Calculated properties

harmonic transition-state theory on r2SCAN+rVV10//rev-vdW-DF2 run on H2* + Cl* → HCl* + H* step on the Si-terminated (110) facet of Mo3Si (remark: the same calculation in rev-vdW-DF2 missed its lab check on barriers) finished: log10 of the forward rate constant in s⁻¹ (200 °C, per site at unit coverages) = 2.1, log10 of the forward rate constant in s⁻¹ (300 °C, per site at unit coverages) = 4.0, log10 of the forward rate constant in s⁻¹ (400 °C, per site at unit coverages) = 5.3, log10 of the backward rate constant in s⁻¹ (300 °C, per site at unit coverages) = 12.3
HSE06 run on ferroelectric orthorhombic hafnium dioxide, Al_Hf-V_O pair, minimum-energy configuration at every charge state (remark: not checked against measurements) finished: change in formation energy at a hydrostatic volume change of -1.5% (charge +1, Fermi level at the valence band top) = -21 meV, change in formation energy at a hydrostatic volume change of +1.5% (charge +1, Fermi level at the valence band top) = -14 meV, change in formation energy at -2% biaxial strain in the (001) plane (charge +1, Fermi level at the valence band top) = -157 meV, change in formation energy at +2% biaxial strain in the (001) plane (charge +1, Fermi level at the valence band top) = -77 meV, change in formation energy at -1% strain under uniaxial stress along [100] (charge +1, Fermi level at the valence band top) = 6 meV, change in formation energy at +1% strain under uniaxial stress along [100] (charge +1, Fermi level at the valence band top) = -34 meV
RPBE on r2SCAN+rVV10 geometries run on a shorted capacitor of wurtzite Al0.67Sc0.33N (0001) between N-ended TiN(111) electrodes, 8 cation planes thick, ordered alloy with zigzag chains of the rarer cation, rock-salt TiN strained to fit the film, abrupt single-domain model (remark: the same calculation in r2SCAN+rVV10 missed its lab check; the electrode is strained by up to 5.6%; includes any change in the interface's bonding) finished: change in the electron barrier on polarization switching (pointing away from the electrode minus toward it) = -0.01 eV
r2SCAN+rVV10//rev-vdW-DF2 run on Si2H6 on the Mo/Si-terminated (110) surface of tetragonal MoSi2 (remark: the same calculation in rev-vdW-DF2 missed its lab check; an adsorbate has partly split) finished: adsorption energy (negative if bound) = -2.31 eV, formation energy (against SiH4(g) and H2(g)) = -2.19 eV
RPBE on rescaled r2SCAN geometries run on hexagonal osmium (P63/mmc), freestanding nanowire (growth direction [0001], diameter 0.73 nm), 13 atoms/cell (remark: this method missed its lab check on elements' work functions) finished: work function = 4.56 eV
HSE06 run on zinc-blende cadmium(II) sulfide (F-43m), Sn_S finished: distance from the Sn atom to its nearest neighbour, S (charge +4) = 2.60 Å, displacement of the Sn atom from the lattice site (charge +4) = 2.04 Å, distance from the Sn atom to its nearest neighbour, Cd (charge +1) = 2.91 Å, displacement of the Sn atom from the lattice site (charge +1) = 0.02 Å, distance from the Sn atom to its nearest neighbour, Cd (charge 0) = 2.69 Å, displacement of the Sn atom from the lattice site (charge 0) = 0.05 Å
r2SCAN+rVV10 run on Y replacing Ga at the 180° (10-10) DW in wurtzite-phase GaN, inversion boundary IDB* with zigzag structure, defect with q = 0, periodic wall area 99 Å² per defect, wall moved without bending (remark: not checked against measurements) finished: barrier for the wall to step through the defect (easier direction) = 3.353 eV, barrier for the wall to step through the defect (harder direction) = 3.587 eV, highest overall climb for the wall to pass the defect (easier direction) = 3.594 eV, highest overall climb for the wall to pass the defect (harder direction) = 3.615 eV, barrier for the same area of wall without the defect = 3.439 eV
ωB97M-V/SMD//B3LYP-D4 with 12 explicit outer waters run on dissociation of [NbO(OH)2(H2O)3]⁺ into [NbO(OH)3(H2O)2] and H⁺ in aqueous solution (remark: this method missed its lab check; the method's mean absolute error on like measurements is 1.6 log units) finished: pKa at 25 °C = 3.7, standard Gibbs energy of reaction at 25 °C = 21.3 kJ/mol